Calculated properties

Crystal; Symmetry; Case; Method; Remark; Result
vacuum-separated Hf0.5Zr0.5O2 (010) slab containing 6 cation layers and constructed from the monoclinic structure (space group P21/c); -; Hf/Zr alternating plane by plane, after adsorption of 1 NH3 per side per 27 Å² cell; r²SCAN+rVV10; "not checked against measurements; sensitive to the arrangement of H"; "avg. bond length of OH bound to 2 cations (higher-E_vac face) 2.17 Å; average partial charge (Bader) on OH attached to 2 cations on the face where the vacuum level is higher -0.70 e"
Co(CO)2(NO) adsorbed on the Al/Co-terminated CoAl(110) surface; -; -; r²SCAN+rVV10//rev-vdW-DF2; "the same calculation in rev-vdW-DF2 missed its lab check; the slab's lower magnetic state isn't used"; formation energy relative to Co(s), CH4(g), H2O(g), NH3(g) and H2(g) 4.74 eV
wurtzite GaN with Sc on 16.7% of the cation sites; -; (0001) film at -1% biaxial strain, one quasi-random Ga40Sc8N48 cell, single domain; r²SCAN+rVV10; not checked against measurements; "e33 0.98 C/m²; e31 -0.56 C/m²; e15 -0.35 C/m²; thin-film piezoelectric stress constant e31,f (clamped) -0.92 C/m²"
gas-phase negative ion formation via e⁻ + CrOCl → CrCl + O⁻; -; -; CCSD(T)//ωB97X-D3(BJ); "not checked against measurements; some of this molecule's thresholds have a large triples correction"; reaction threshold energy from thermochemistry at 0 K 3.80 eV
clean TiN(100) surface; -; "surface Ti atom (bonded to 5 N, and to O of the adsorbate; level with the adsorbate-free surface's top heavy atom; one of 2 alike) beside reacted HCOOH (split into CHO2 (on Ti) and H (on N)), adsorbed at a surface density of 0.86 × 10¹⁴ per cm²"; r²SCAN ΔSCF on r²SCAN+rVV10 geometries; "its lab check passed, but had no case like this; other products may be lower"; "Ti 2p3/2 relative binding energy (substrate line set to zero) 0.25 eV; Ti 2p3/2 XPS shift due to initial-state effects, measured from the substrate's own peak 0.38 eV; Ti 2p3/2 final-state shift vs. the substrate line -0.13 eV"
zinc blende AlN with Hf on 8.33% of the cation sites and C on 8.33% of the anion sites; -; stress-free, one quasi-random Al44Hf4C4N44 cell; r²SCAN+rVV10; -; "C effective coordination number 3.9; mean bond length at C sites 1.979 Å"
BaAg; Pnma, #62; r2SCAN-relaxed structure, b < c < a; LAK + Boltzmann transport with a constant mean free path; "the same calculation in r2SCAN missed its lab check; the mean Hall coefficient's sign depends on the scattering that is assumed"; "1/(e·abs(mean R_H)) at 295 K 1.86 ×10²² cm⁻³; Hall-effect mobility at 295 K per nm of carrier mean free path 1.09 cm² V⁻¹ s⁻¹"
antipolar orthorhombic (Pbca) HfO2 with Zn on 9.38% of the cation sites and compensating vacancies on 4.69% of the O sites; -; stress-free, one quasi-random Hf29Zn3O61 cell; HSE06 on r²SCAN+rVV10 geometries; not checked against measurements; E − E_Pca2_1 -7.9 meV per formula unit